| Crystal | Space group | Case | Functional | E_surf [J m-2] |
|---|---|---|---|---|
| Ni₂HfGe₂ (1 0 0) surface | P4/nmm, no. 129 | 3.8 Å film | r2SCAN meta-GGA | 1.41 |